Calculated properties

PBEsol run on TaRuRhGe, slab cut parallel to the (100) plane, thickness ~8 Å, Ir replacing the outermost Rh atoms finished: mean distance to the nearest neighbour = 2.570 Å, height between the outermost atoms = 6.412 Å, distance from a replaced site to the nearest atom of the rest of the film = 2.578 Å
PBEsol run on YFe4Ge2, (100) film, about 7 Å thick, with Si for the outermost Ge finished: mean distance to the nearest neighbour = 2.362 Å, height between the outermost atoms = 6.640 Å, distance from a replaced site to the nearest atom of the rest of the film = 2.247 Å
HSE06 run on CsNa₂TaS₄ (No. 121), (100) face, 14.4 Å thick film finished: mean distance to the nearest neighbour = 2.547 Å, distance between the film's outermost nuclei = 13.68 Å, shortest distance between two atoms = 2.241 Å
HSE06 run on AlBP₂ (No. 31), (100) face, 15.5 Å thick film finished: mean distance to the nearest neighbour = 2.057 Å, distance between the film's outermost nuclei = 14.82 Å, shortest distance between two atoms = 1.870 Å
PBEsol run on Nb₄CrSi₃ (No. 140), (101) face, 6.6 Å thick film (remark: doubtful) finished: mean distance to the nearest neighbour = 2.524 Å, distance between the film's outermost nuclei = 5.440 Å, shortest distance between two atoms = 2.357 Å
r2SCAN run on CdSn₄Se₅ (No. 87), (100) face, 9.3 Å thick film finished: mean distance to the nearest neighbour = 2.733 Å, distance between the film's outermost nuclei = 8.697 Å, shortest distance between two atoms = 2.702 Å
PBEsol run on RbC (No. 62), (010) face, 7.0 Å thick film finished: mean distance to the nearest neighbour = 2.103 Å, distance between the film's outermost nuclei = 5.764 Å, shortest distance between two atoms = 1.265 Å
PBEsol run on TaCrB₄ (No. 191), (112̄0) face, 4.6 Å thick film finished: mean distance to the nearest neighbour = 1.926 Å, distance between the film's outermost nuclei = 3.049 Å, shortest distance between two atoms = 1.754 Å
PBEsol run on MgHf₄N₅, slab cut parallel to the (001) plane, roughly 9 Å in thickness, a {100} face of the cubic parent, outermost magnesium substituted with calcium finished: mean distance to the nearest neighbour = 2.145 Å, height between the outermost atoms = 7.338 Å, distance from a replaced site to the nearest atom of the rest of the film = 2.344 Å
PBEsol run on Cu7Al3 (C2/m), (110) surface, 7.1 Å film finished: mean distance to the nearest neighbour = 2.462 Å, distance between the film's outermost nuclei = 6.333 Å, shortest distance between two atoms = 2.335 Å
r2SCAN run on PtNi₂Ge₄ (No. 166), (101̄1) face, 9.8 Å thick film finished: mean distance to the nearest neighbour = 2.413 Å, distance between the film's outermost nuclei = 8.394 Å, shortest distance between two atoms = 2.351 Å
r2SCAN+D3(BJ) run on delta-GaSe (P63mc), sheet, 3 layers finished: mean distance to the nearest neighbour = 2.443 Å, height between the outermost atoms = 20.82 Å, mean spacing of the layers = 8.038 Å
r2SCAN run on Sn₃BiTe₄ (No. 166), (101̄0) face, 4.0 Å thick film finished: mean distance to the nearest neighbour = 2.948 Å, distance between the film's outermost nuclei = 4.184 Å, shortest distance between two atoms = 2.805 Å
r2SCAN run on TiW₄ (No. 87), (110) face, 19.9 Å thick film finished: mean distance to the nearest neighbour = 2.674 Å, distance between the film's outermost nuclei = 18.67 Å, shortest distance between two atoms = 2.522 Å
r2SCAN run on Y₈Zn₂In (No. 12), (110) face, 4.8 Å thick film finished: mean distance to the nearest neighbour = 2.954 Å, distance between the film's outermost nuclei = 4.065 Å, shortest distance between two atoms = 2.835 Å
PBEsol run on Cu2Al, (001) film, about 11 Å thick, with Ag for the outermost Al finished: mean distance to the nearest neighbour = 2.524 Å, height between the outermost atoms = 9.557 Å, distance from a replaced site to the nearest atom of the rest of the film = 2.595 Å
r2SCAN run on Ge2Si5C (Cm), (010) surface, 5.5 Å film finished: mean distance to the nearest neighbour = 2.111 Å, distance between the film's outermost nuclei = 4.399 Å
r2SCAN run on Sc₃RhGaAl₂Sn₂ (No. 38), (010) face, 6.0 Å thick film finished: mean distance to the nearest neighbour = 2.688 Å, distance between the film's outermost nuclei = 4.503 Å, shortest distance between two atoms = 2.592 Å
r2SCAN run on YScPt₂ (No. 225), (110) face, 9.5 Å thick film finished: mean distance to the nearest neighbour = 2.757 Å, distance between the film's outermost nuclei = 7.712 Å, shortest distance between two atoms = 2.694 Å
r2SCAN run on V4MnAl (P4/mmm), (110) surface, 4.2 Å film finished: mean distance to the nearest neighbour = 2.363 Å, distance between the film's outermost nuclei = 3.241 Å, shortest distance between two atoms = 2.261 Å
r2SCAN run on SrCu₂In₅ (No. 12), (001) face, 4.0 Å thick film finished: mean distance to the nearest neighbour = 2.696 Å, distance between the film's outermost nuclei = 2.705 Å, shortest distance between two atoms = 2.586 Å
r2SCAN run on Sr₂MgZnBi₄ (No. 119), (100) face, 9.1 Å thick film finished: mean distance to the nearest neighbour = 3.017 Å, distance between the film's outermost nuclei = 7.757 Å, shortest distance between two atoms = 2.716 Å
PBEsol run on EuRu2As2, (101) film, about 8 Å thick, with Sb for the outermost As finished: mean distance to the nearest neighbour = 2.568 Å, height between the outermost atoms = 7.282 Å, distance from a replaced site to the nearest atom of the rest of the film = 2.542 Å
r2SCAN run on Ag₃Cu₇ (No. 123), (101) face, 8.4 Å thick film finished: mean distance to the nearest neighbour = 2.522 Å, distance between the film's outermost nuclei = 7.854 Å, shortest distance between two atoms = 2.385 Å
r2SCAN run on CsAgBiCl₆ (No. 5), (100) face, 3.6 Å thick film finished: mean distance to the nearest neighbour = 2.603 Å, distance between the film's outermost nuclei = 2.951 Å, shortest distance between two atoms = 2.378 Å
r2SCAN run on BaPdInGa (No. 160), (112̄0) face, 6.7 Å thick film finished: mean distance to the nearest neighbour = 2.780 Å, distance between the film's outermost nuclei = 5.207 Å, shortest distance between two atoms = 2.528 Å
PBEsol run on Ni₄Al, slab cut parallel to the (001) plane, thickness ~7 Å, In replacing the outermost Al atoms finished: mean distance to the nearest neighbour = 2.412 Å, height between the outermost atoms = 6.118 Å, distance from a replaced site to the nearest atom of the rest of the film = 2.588 Å
HSE06 run on Ba₂MgSeO₆ (No. 225), (110) face, 5.6 Å thick film finished: mean distance to the nearest neighbour = 1.982 Å, distance between the film's outermost nuclei = 5.023 Å, shortest distance between two atoms = 1.695 Å
r2SCAN run on Ru2CuO6 (P42/mnm), (100) surface, 6.7 Å film finished: mean distance to the nearest neighbour = 1.853 Å, distance between the film's outermost nuclei = 6.804 Å, shortest distance between two atoms = 1.739 Å
r2SCAN run on Au₃Al₂ (No. 166), (101̄1) face, 10.5 Å thick film finished: mean distance to the nearest neighbour = 2.565 Å, distance between the film's outermost nuclei = 9.321 Å, shortest distance between two atoms = 2.473 Å
r2SCAN run on Sr₃Ca₄Zn (No. 123), (110) face, 5.5 Å thick film finished: mean distance to the nearest neighbour = 3.619 Å, distance between the film's outermost nuclei = 3.051 Å, shortest distance between two atoms = 3.015 Å
r2SCAN run on MgHfSn2 (R-3m), (11-20) surface, 8.3 Å film finished: mean distance to the nearest neighbour = 2.966 Å, distance between the film's outermost nuclei = 6.807 Å, shortest distance between two atoms = 2.879 Å